Task: estimate the r2SCAN+rVV10 result for the reaction Cl* → Cl(g) (desorption of a radical) at a surface As atom on otherwise clean (001) surface of GaAs in the β2(2×4) structure (a neighbouring As bears nothing, the dimer is a top one, 2.55 nm² cell).
Answer: length of the As-Cl bond before it breaks 2.19 Å